DFT results

a cubic dilithium sulfide(111) slab (6.6 Å film) was studied in DFT (PBE), where its ionization potential equals 4.72 eV.

Within DFT (PBEsol), monoclinic AlInN4Sc2 [Cm] is found to have a formation energy of -1.22 eV/atom.